Q: What does MACE-MPA-0 (machine-learned potential) give for tetragonal AlPtCoTi (P4mm)?
A: The second-order elastic constant C44 is 82.85 GPa and the ν (Hill average) is 0.388.

Q: What does PET-MAD-S 1.6 (machine-learned potential) give for trigonal Al8P3As2Sb3 (P3m1)?
A: The second-order elastic constant C44 is 30.64 GPa, the ν (Hill average) is 0.268, the HV (empirical estimate) is 5.400 GPa, the longitudinal sound velocity vl (polycrystalline) is 5.662 km s⁻¹, the vt (polycrystal) is 3.189 km s⁻¹ and the Debye temperature (elastic) is 364.6 K.

Q: What does MACE-MPA-0 (machine-learned potential) give for trigonal HgZnMn2Sb4 (P-3m1) (remark: not the ground state)?
A: The second-order elastic constant C44 is 14.54 GPa.

Q: What does GGA-PBEsol give for B2 AlRh (Pm-3m)?
A: The second-order elastic constant C44 is 120.1 GPa, the ν (Hill average) is 0.297, the longitudinal sound velocity vl (polycrystalline) is 6.498 km s⁻¹, the vt (polycrystal) is 3.494 km s⁻¹ and the Debye temperature (elastic) is 492.3 K.